Computed values

| compound | space group | system | method | strain perpendicular to the (0001) plane [%] |
|---|---|---|---|---|
| t-tellurium | - | -0.75% biaxial strain in the (0001) plane | PBE+D3(BJ) | 0.575 |
| CuPt-type In0.5Ga0.5As | - | +1.6% biaxial strain in the (0001) plane | DFT-PBE | -0.795 |
| 4H-zinc sulfide | - | +1.5% biaxial strain in the (0001) plane | DFT-r2SCAN | -0.825 |
| rhombohedral In2Ni3PBr | R3m | +2% biaxial strain in the (0001) plane | DFT-PBEsol | -1.383 |
| TiPS3 | R-3 | +1% biaxial strain in the (0001) plane | PBE+D3(BJ) | -0.876 |
| W4S3Se5 | P3m1 | +1% biaxial strain in the (0001) plane | PBE+D3(BJ) | -0.352 |
| trigonal Ge3N4 (germanium nitride) | P31c | +1% biaxial strain in the (0001) plane | DFT (LDA) | -0.653 |
| hexagonal MoWSe2Te2 | P-6m2 | +0.5% biaxial strain in the (0001) plane | r2SCAN+D3(BJ) | -0.226 |